{"compound": "MnP-type ZrTe", "system": "(101)-oriented surface, Te termination above Te and 2 Zr", "method": "r2SCAN", "surface energy γ [J/m2]": 0.72}
{"compound": "Ta2N", "space_group": "P-31m", "system": "(11-21) surface, ending in half a plane of N over 3 Ta", "method": "r2SCAN", "surface energy γ [J/m2]": 2.44}
{"compound": "Cu", "system": "(100)-oriented surface, Cu termination above Cu", "method": "r2SCAN", "surface energy γ [J/m2]": 1.76, "experiment": "surface energy 1.7 J/m² (single crystal, (100) face, 300 K)"}
{"compound": "C8H10BaN2O7", "space_group": "C2/c, no. 15", "system": "(110)-oriented surface, H termination above BaHO", "method": "r2SCAN+rVV10", "surface energy γ [J/m2]": 0.63}
{"compound": "Ni2AlO4", "space_group": "Fd-3m, no. 227", "system": "(100)-oriented surface, a half-occupied layer of Al termination above Ni2O4", "method": "r2SCAN", "surface energy γ [J/m2]": 1.20}
{"compound": "Ca2NiPtO6", "space_group": "C2/m, no. 12", "system": "(20-1)-oriented surface, a half-occupied layer of Ni termination above 2 O", "method": "r2SCAN", "surface energy γ [J/m2]": 1.44}
{"compound": "BiCuO2", "space_group": "P21/m", "system": "(001) surface, ending in O over Bi", "method": "r2SCAN+rVV10", "surface energy γ [J/m2]": 0.34}
{"compound": "CuAs2", "space_group": "P21/c", "system": "(100) surface, ending in Cu over As", "method": "r2SCAN", "surface energy γ [J/m2]": 0.40}